Calculated properties

At the PBEsol level, a 2D sheet of Se6 Ti2 Zr1 (remark: doubtful: the cell and its end members may not have kept one structure) shows an alloy formation energy referenced to the corresponding TiSe2 and ZrSe2 sheets of 11.97 meV atom⁻¹.